Calculations on sinoite (disilicon dinitride oxide) (ε = +3% along [010], all other strain components zero) with SevenNet-0 (machine-learned potential) yield an energy relative to the unstrained cell of 8.737 meV/atom and a uniaxial stress, positive in tension of 7.682 GPa.
Calculations on rhombohedral ScZnAlO4 in R3m (+1% (0001) biaxial strain) with rigid-ion Morse (force field) yield an energy relative to the unstrained cell of 1.950 meV/atom and a mean in-plane stress, positive in tension of 2.870 GPa.
Calculations on tetragonal TiNiSi2 in P4/mmm (ε_[001] = +1.6%, uniaxial) with PET-MAD-S 1.6 (machine-learned potential) yield an energy relative to the unstrained cell of 2.150 meV/atom and a uniaxial stress, positive in tension of 3.505 GPa.
Calculations on monoclinic GeSiN2O in P2_1 (-1.2% (001) biaxial strain) with DFT-PBEsol yield an energy relative to the unstrained cell of 2.927 meV/atom and a mean in-plane stress, positive in tension of -2.980 GPa.